Computed values

At the a collision-limit estimate on PBE0-D3(BJ) level, the gas-phase reaction IrCp(CO)(NMe3) → IrCp(CO) + NMe3 (remark: not checked against measurements; a ground state's spin is unsure) shows a log10(k∞,max/s⁻¹) at 200 °C of 2.6, a log10(k∞,max/s⁻¹) at 300 °C of 5.6 and a log10(k∞,max/s⁻¹) at 400 °C of 7.6. At the optB88-vdW on rev-vdW-DF2 geometries level, an ordered monolayer of the silanetriol C11H26O4Si (O-H* + R-Si(OH)3 → O-Si(OH)2R* + H2O, R = 11-hydroxyundecyl) on α-cristobalite SiO$_{2}$(101) with 4.9 Q³ silanols per nm² (2-molecule cell, 4.9 molecules/nm²) (remark: not checked against measurements; the silanes aren't cross-linked) shows a grafting energy per molecule from the vapour onto the ungrafted surface (favourable when negative) of -2.15 eV. According to B2GP-PLYP-D3(BJ)//ωB97X-D3(BJ), the electron-induced dipolar dissociation of gaseous CrO$_{2}$F$_{2}$ into F⁻ and CrO$_{2}$F⁺ (remark: not checked against measurements) has a thermodynamic energy threshold E$_{thr}$ at 0 K of 11.63 eV. At the PBEsol on rescaled r2SCAN geometries level, a substrate-free layer, 0.72 nm thick, parallel to the (100) plane of copper in #225 (slab of 4 atomic layers, ordered F adlayer (7.8 atoms/nm²) on the top surface, 300 K, transport along [011]) (remark: not checked against measurements) shows a ballistic conductance per width G/W at -0.2 eV relative to the Fermi level of 7.38 G₀/nm, a ballistic conductance per width G/W at -0.1 eV relative to the Fermi level of 7.04 G₀/nm, a ballistic conductance per width G/W at +0.1 eV relative to the Fermi level of 5.23 G₀/nm and a ballistic conductance per width G/W at +0.2 eV relative to the Fermi level of 4.73 G₀/nm. According to r2SCAN on HSE06 geometries, interstitial Ta in monoclinic HfO2 in P21/c (charge +2, spin 1/2, about C1 symmetry, nucleus: Hf with 7 O at 2.11 to 2.24 Å and 1 Ta at 2.76 Å, 2.76 Å from the atom with the most spin) has a Voronoi atomic spin population ρ of 0.172 electrons. At the DFT-HSE06 level, a vacant O site near the interface of SiO$_{2}$ on Si$_{3}$N$_{4}$ (interface 1, depth 0.4 Å into a-SiO$_{2}$, 2 silicon neighbors) (remark: one site in one model; one charge is only metastable; this method missed its lab check) shows a +1/0 CTL referenced to the VBM of amorphous Si$_{3}$N$_{4}$ of -0.46 eV, a conduction band minimum of amorphous Si$_{3}$N$_{4}$ minus the (+1/0) charge transition level of 4.90 eV, a +1/0 CTL referenced to the VBM of amorphous SiO$_{2}$ of 1.96 eV and a conduction band minimum of amorphous SiO$_{2}$ minus the (+1/0) charge transition level of 5.51 eV. According to ωB97M(2) with measured sublimation enthalpies and rev-vdW-DF2's formation energy of the solid, the reaction W((CH3)3CN)2(N(CH3)2)2(g) + 2/3 Si3H8(g) → WSi2(s) + 2 CH3C(CH2)CH3(g) + 2 CH3NCH2(g) + 5/3 H2(g) + 2 NH3(g) (remark: the same calculation in ωB97M-V missed its lab check) has a ΔH$_{rxn}$(298 K) of 1.22 eV. According to rev-vdW-DF2, the surface reaction AlH(CH$_{3}$)$_{2}$Br* + TaBr$_{4}$* ⟶ Ta(CH$_{3}$)Br$_{4}$* + AlH(CH$_{3}$)Br* on the Al-terminated Al$_{3}$Ta(110) slab (remark: this method puts whole depositions too far uphill) has a reaction energy with each species adsorbed separately of 0.57 eV. At the DFT-HSE06 level, TiNiSi-type LaPtSn in #62 (r²SCAN geometry, b < a < c setting) shows a ρλ along the a axis at constant λ of 33.1 ×10⁻¹⁶ Ω m², a (ρ₀λ)_b, constant mean free path of 12.9 ×10⁻¹⁶ Ω m², a (ρ₀λ)_c, constant mean free path of 30.0 ×10⁻¹⁶ Ω m² and a resistivity scaling figure of merit ρλ (constant-λ approximation, from orientation-averaged σ) of 21.3 ×10⁻¹⁶ Ω m². At the harmonic transition-state theory on optB88-vdW//rev-vdW-DF2 level, cleavage of hydrogen from surface-bound CH$_{2}$OH, with HCHO and H both staying adsorbed, on NiSi$_{2}$(111) terminated by silicon (remark: the same calculation in rev-vdW-DF2 missed its lab check on barriers) shows a lg(k$_{fwd}$/s⁻¹) at 200 °C of 3.7, a lg(k$_{fwd}$/s⁻¹) at 300 °C of 5.1, a lg(k$_{fwd}$/s⁻¹) at 400 °C of 6.1 and a log10 of the reverse rate constant in s⁻¹ at 300 °C, per site at unit coverages of 2.1. According to B2GP-PLYP-D3(BJ)//ωB97X-D3(BJ), the gas-phase dissociation HfF4(PMe3) → HfF3(PMe3) + F (remark: not checked against measurements) has a bond dissociation energy at 0 K of 6.99 eV. According to rev-vdW-DF2, Rh(CO)$_{2}$ adsorbed on the Rh(211) surface has a shortest bond from adsorbate Rh to surface Rh of 2.61 Å, a shortest C–Rh bond length between adsorbate and surface of 1.97 Å, a maximum Rh–C bond distance in the adsorbate of 2.09 Å and a maximum C–O bond distance in the adsorbate of 1.19 Å. At the HISS level, substitutional F at the O site in a-InGaZnO with In:Ga:Zn = 2:1:2 (O site coordinated by one Ga (1.94 Å), two Zn (1.98, 1.99 Å) and one In (2.22 Å) in the pristine host) (remark: a learned potential made the glass; not checked against measurements; one site in one model) shows a reaction energy E$_{r}$ for occupying the vacant O site from ½F$_{2}$ (charge state going from 0 to +1, electron chemical potential at the CBM, negative if downhill) of -5.07 eV and a reaction energy E$_{r}$ for occupying the vacant O site from ½F$_{2}$ (charge state going from +2 to +1, electron chemical potential at the CBM, negative if downhill) of -5.79 eV. At the DFT-r2SCAN level, the (101) symmetric tilt grain boundary about the [010] axis in θ-CuAl$_{2}$, with Cu replacing Al (segregant areal density 1.08 nm^-2) (remark: not checked against measurements; a lower structure of the clean boundary exists) shows an energy of segregation from the same kind of site in bulk CuAl$_{2}$ to the most stable site (negative if bound) of -0.54 eV. According to B2GP-PLYP-D3(BJ)//ωB97X-D3(BJ), electron-impact dissociative attachment of IrClBr$_{2}$ gas forming IrClBr and Br⁻ (remark: not checked against measurements) has a thermodynamic energy threshold E$_{thr}$ at 0 K of -1.09 eV. At the r2SCAN+rVV10//rev-vdW-DF2 level, SiCl$_{2}$SiCl$_{3}$(ads) → SiCl$_{3}$(ads) + SiCl$_{2}$(ads) on TaSi$_{2}$(10$\bar{1}$2) with Si termination (remark: not checked against measurements) shows a reaction energy with each species adsorbed separately of -0.34 eV.